Calculated properties

crystal; space group; theory; direct absorption edge (α = 1 μm⁻¹) [eV]; calculated optical absorption onset relative to Eg [eV]; direct absorption edge (α = 10 μm⁻¹) [eV]; α_dir(589 nm) [per μm]; ideal solar cell efficiency for a 0.5 μm thick absorber with direct absorption only [%]
C10H2Cl4F3NO2; No. 2; r2SCAN+rVV10 shifted to the HSE06 gap; 3.63; 0.02; 3.68; 0.00; 0.8
F6 Na3 Nb1 O1; No. 19; r2SCAN shifted to the HSE06 gap; 7.23; 0.01; 7.23; 0.00; 0.0
Cs3PuO4(OH)2·3H2O; No. 15; r2SCAN shifted to the HSE06 gap; 4.14; 0.31; 4.21; 0.00; 0.0
sillimanite (Al2SiO5); Pnma; r2SCAN shifted to the HSE06 gap; 7.43; 0.36; 8.59; 0.00; 0.0
Sr2FeSbO6; P-1; r2SCAN+U shifted to the HSE06 gap; 3.93; 0.45; 4.13; 0.00; 0.1
Cl4 In1 K1 Na2; No. 10; r2SCAN+rVV10 shifted to the HSE06 gap; 3.86; 0.21; 4.14; 0.00; 0.1
Pb2BrF3; C2/m; r2SCAN shifted to the HSE06 gap + SOC; 4.29; 0.04; 4.53; 0.00; 0.0
C4H4O4; No. 7; r2SCAN+rVV10 shifted to the HSE06 gap; 4.72; 0.39; 5.02; 0.00; 0.0
C5H2F2N2O3; P21/c; r2SCAN+rVV10 shifted to the HSE06 gap; 3.20; 0.18; 3.25; 0.00; 2.6
Fr3CoF6; P-1; r2SCAN+U shifted to the HSE06 gap; 4.24; 0.03; 5.28; 0.00; 0.0
C19H16O2; No. 2; r2SCAN+rVV10 shifted to the HSE06 gap; 3.98; 0.05; 3.98; 0.00; 0.0
F9 Na2 Rb3 U1; No. 164; r2SCAN+U shifted to the HSE06 gap; 5.92; 2.28; 6.52; 0.00; 0.0
Cu2 Fe2 O13 Sr2 Y4; No. 15; r2SCAN+U shifted to the HSE06 gap; 3.01; 0.08; 3.28; 0.00; 4.3
C30H34O2; No. 2; r2SCAN+rVV10 shifted to the HSE06 gap; 4.07; 0.06; 4.10; 0.00; 0.0
Co1 Cs1 O8 Se2; No. 2; r2SCAN+U shifted to the HSE06 gap; 2.94; 0.12; 3.23; 0.00; 5.2
Cl2 Cs4 F1 H1; No. 10; r2SCAN+rVV10 shifted to the HSE06 gap; 4.60; 0.14; 5.11; 0.00; 0.0
CsNaNpBr6; P-31c; r2SCAN+rVV10 shifted to the HSE06 gap; 3.30; 0.05; 3.94; 0.00; 0.8
scheelite-type ScVO4; -; r2SCAN shifted to the HSE06 gap; 4.01; 0.04; 4.43; 0.00; 0.0
F6 Li1 Sr1 Tl1; No. 149; r2SCAN shifted to the HSE06 gap; 6.09; 0.42; 6.49; 0.00; 0.0
CsIF4; I4/mcm; r2SCAN shifted to the HSE06 gap; 5.05; 0.39; 6.62; 0.00; 0.0
C10H8Cl2Fe; C2/c; r2SCAN+rVV10 shifted to the HSE06 gap; 5.03; 0.14; 6.49; 0.00; 0.0
C8H2O3Cl2; C2/c; r2SCAN+rVV10 shifted to the HSE06 gap; 3.51; 0.00; 3.79; 0.00; 1.2
Ag2 O11 Ta4; No. 167; r2SCAN shifted to the HSE06 gap; 4.43; 0.30; 4.57; 0.00; 0.0
H2 Na3 O6 Pu1; No. 43; r2SCAN shifted to the HSE06 gap; 3.85; 0.24; 4.06; 0.00; 0.2
Cu4 O9 P2; No. 62; r2SCAN shifted to the HSE06 gap; 3.64; 0.15; 3.77; 0.00; 0.7
Cs1 F4 Rb1 Sn1; No. 107; r2SCAN+rVV10 shifted to the HSE06 gap; 4.77; 0.34; 4.86; 0.00; 0.0
Bi1 F6 Ga1; No. 148; r2SCAN shifted to the HSE06 gap; 6.68; 0.24; 6.91; 0.00; 0.0
C8H14AgNO5S; No. 2; r2SCAN+rVV10 shifted to the HSE06 gap; 4.41; 0.10; 4.50; 0.00; 0.0
KCoO2; P4/nmm; r2SCAN+U shifted to the HSE06 gap; 3.32; 0.08; 3.60; 0.00; 2.1
Ca2 Cl8 Na1 Tl1; No. 10; r2SCAN+rVV10 shifted to the HSE06 gap; 3.41; 0.16; 3.61; 0.00; 1.6
Mg1 Mo1 N4 Zn2; No. 121; r2SCAN shifted to the HSE06 gap; 2.97; 0.06; 3.83; 0.00; 4.7
Br12 Mn5 Sn1; No. 12; r2SCAN+U+rVV10 shifted to the HSE06 gap; 3.90; 0.43; 4.41; 0.00; 0.2